Formula; Space group; Case; Functional; Result
NbW7; P4/mmm; uniaxial ε_[110] = +3.6%, ε_⊥ = 0; PBEsol; "density of states within about 0.2 eV of the Fermi level 0.389 states/eV per atom; energy relative to the unstrained cell 31.32 meV/atom; uniaxial stress, positive in tension 16.79 GPa"
V2ZrTiSi4; Pm; -; r2SCAN; density of states within about 0.2 eV of the Fermi level 0.596 states/eV per atom